Computed values

Formula & Symmetry & Method & Remark & net spin moment [μB per atom] \\
\hline
Al2PtRh & Fm-3m, No. 225 & DFT (PBEsol) & - & 0.00 \\
Li2O2Ti & P3m1, No. 156 & r2SCAN meta-GGA & the magnetic order is undecided & 0.00 \\
Al3BC2Si & R3m, No. 160 & HSEsol & - & 0.00 \\
bismuth iron chromium oxide & P2_1, No. 4 & r2SCAN+U & - & 0.00 \\
AgAuO4Pd & Pmc2_1, No. 26 & r2SCAN meta-GGA & - & 0.00 \\
AlAsSi4 & Pmn2_1, No. 31 & r2SCAN meta-GGA & - & 0.00 \\
Ba3O7Ti2 & Fmm2, No. 42 & r2SCAN meta-GGA & - & 0.00 \\
BRe & P-6m2, No. 187 & r2SCAN meta-GGA & - & 0.00 \\
double perovskite CaMoO6Sr2 & - & r2SCAN meta-GGA & - & 0.00 \\
Bi2In2Se5 & P-3m1 & r2SCAN+rVV10 & - & 0.00 \\
Li2Rh2SbTlZr2 & I-42d, No. 122 & r2SCAN+rVV10 & - & 0.00 \\
AgNb3O20Ti6 & C2, No. 5 & HSE06 hybrid DFT & - & 0.00 \\
B2HfO5 & Fdd2, No. 43 & r2SCAN meta-GGA & - & 0.00 \\
AsIrLi2 & F-43m, No. 216 & r2SCAN meta-GGA & - & 0.00 \\
B12Sc5Ta2 & Immm, No. 71 & r2SCAN meta-GGA & the magnetic order is undecided & 0.00 \\
BiSbSe4 & C2/m, No. 12 & r2SCAN+rVV10 & - & 0.00 \\